DFT results

compound, space group, functional, result
CaZn2Si2, I4/mmm, r²SCAN, average Bader volume per Ca atom 13.8 Å^3; average Bader volume per Zn atom 15.9 Å^3; average Bader volume per Si atom 21.9 Å^3
Zr4InBi2, I-42d, r²SCAN, average Bader volume per Zr atom 18.4 Å^3; average Bader volume per In atom 29.6 Å^3; average Bader volume per Bi atom 32.7 Å^3
Mg5Sn3, Cmmm, r²SCAN, average Bader volume per Mg atom 8.0 Å^3; average Bader volume per Sn atom 49.4 Å^3
Li7Ba2CuN4, Imm2, r²SCAN, average Bader volume per Li atom 3.6 Å^3; average Bader volume per Ba atom 28.0 Å^3; average Bader volume per Cu atom 21.5 Å^3; average Bader volume per N atom 25.5 Å^3
IrPt2Sn4, R-3m, r²SCAN, average Bader volume per Ir atom 22.1 Å^3; average Bader volume per Pt atom 23.5 Å^3; average Bader volume per Sn atom 19.5 Å^3
Ca2LaGaO, P4/mmm, r²SCAN, average Bader volume per Ca atom 15.0 Å^3; average Bader volume per La atom 25.2 Å^3; average Bader volume per Ga atom 45.0 Å^3; average Bader volume per O atom 14.6 Å^3
chalcopyrite cadmium silicon arsenide, -, r²SCAN, average Bader volume per Cd atom 22.5 Å^3; average Bader volume per Si atom 13.7 Å^3; average Bader volume per As atom 29.8 Å^3
Ag4Au5In, P4/mmm, r²SCAN, average Bader volume per Ag atom 16.0 Å^3; average Bader volume per Au atom 20.1 Å^3; average Bader volume per In atom 16.1 Å^3
VRu6Ga5, Immm, r²SCAN, average Bader volume per V atom 9.1 Å^3; average Bader volume per Ru atom 16.3 Å^3; average Bader volume per Ga atom 10.9 Å^3
CaAg2MnBr6, R-3, r2SCAN+U+rVV10, average Bader volume per Ag atom 20.1 Å^3; average Bader volume per Ca atom 13.6 Å^3; average Bader volume per Mn atom 12.3 Å^3; average Bader volume per Br atom 34.7 Å^3
CaPtZn3, Cmcm, r²SCAN, average Bader volume per Ca atom 13.9 Å^3; average Bader volume per Pt atom 28.0 Å^3; average Bader volume per Zn atom 17.0 Å^3
KOH·H2O, P21/c, r²SCAN, average Bader volume per K atom 19.6 Å^3; average Bader volume per O atom 18.4 Å^3; average Bader volume per H atom 1.7 Å^3
Sr5Ge2Bi, I4/mcm, r²SCAN, average Bader volume per Sr atom 23.5 Å^3; average Bader volume per Ge atom 43.2 Å^3; average Bader volume per Bi atom 62.9 Å^3
Pb3MnBr8, C222, r2SCAN+U+rVV10, average Bader volume per Pb atom 25.1 Å^3; average Bader volume per Mn atom 12.5 Å^3; average Bader volume per Br atom 40.1 Å^3
breathing pyrochlore CuInCr4S8, -, r²SCAN, average Bader volume per Cu atom 14.4 Å^3; average Bader volume per In atom 18.1 Å^3; average Bader volume per Cr atom 9.7 Å^3; average Bader volume per S atom 23.0 Å^3
Sr2CaWO6, C2/m, r²SCAN, average Bader volume per Sr atom 16.9 Å^3; average Bader volume per Ca atom 10.9 Å^3; average Bader volume per W atom 8.5 Å^3; average Bader volume per O atom 14.3 Å^3
Rb2BaThO4, P2/m, r²SCAN, average Bader volume per Rb atom 26.4 Å^3; average Bader volume per Ba atom 24.7 Å^3; average Bader volume per Th atom 19.2 Å^3; average Bader volume per O atom 17.4 Å^3
Ba3In3Ga8, Immm, r²SCAN, average Bader volume per Ba atom 26.4 Å^3; average Bader volume per In atom 27.7 Å^3; average Bader volume per Ga atom 23.1 Å^3
Y5PdAu4, P4/mmm, r²SCAN, average Bader volume per Y atom 15.6 Å^3; average Bader volume per Pd atom 28.1 Å^3; average Bader volume per Au atom 30.3 Å^3
Na4ThW4O16, I41/a, r²SCAN, average Bader volume per Na atom 8.8 Å^3; average Bader volume per Th atom 16.8 Å^3; average Bader volume per W atom 10.9 Å^3; average Bader volume per O atom 16.7 Å^3
ZnInAsSe, R3m, r2SCAN+rVV10, average Bader volume per Zn atom 15.9 Å^3; average Bader volume per In atom 22.1 Å^3; average Bader volume per As atom 30.7 Å^3; average Bader volume per Se atom 33.3 Å^3
NaAu(CN3S2)2·3H2O, P-1, r2SCAN+rVV10, average Bader volume per S atom 22.2 Å^3
MnPd2Ag, P4/mmm, r²SCAN, average Bader volume per Mn atom 11.5 Å^3; average Bader volume per Pd atom 17.2 Å^3; average Bader volume per Ag atom 15.9 Å^3
YHf2Ir3, P4/mmm, r²SCAN, average Bader volume per Y atom 14.6 Å^3; average Bader volume per Hf atom 11.9 Å^3; average Bader volume per Ir atom 23.9 Å^3